Formula  Space group  System  Method  Remark  Result
α-TeO2  P41212  Pt on Te's site  G₀W₀@r2SCAN + r2SCAN relaxation energies  not converged with the cell's size; spin-orbit coupling matters here, and is left out; less sure for a partly filled d or f shell; the carriers may be the host's own; a charge may not be stable; the host's gap may be too narrow; not checked against measurements  transition level above valence band (-2/-4) 3.68 eV
an extra La atom in hydrogenated amorphous silicon carbonitride (SiCN:H) with 39% H  -  mean over cells' lowest sites  PBEsol on r2SCAN geometries  not checked against measurements; the glass is a bond-switching model  transition level above valence band (+3/+1) 0.36 eV
zinc-blende GaAs  F-43m  Na on Ga's site, net spin 1 μB at charge -1 and 0 μB at charge -2  r2SCAN  this method missed its lab check  transition level above valence band (-1/-2) 0.37 eV; transition level below conduction band (-1/-2) 0.59 eV
4H-SiC  -  boron–chlorine complex (B_C–Cl_C), most favourable atomic arrangement for each defect charge  DD-r2SCAN  not checked against measurements  transition level above valence band (+2/+1) 2.19 eV; pressure coefficient of the transition level's height above the valence band (+2/+1) 6 meV/GPa; pressure coefficient of the transition level's depth below the conduction band (+2/+1) -2 meV/GPa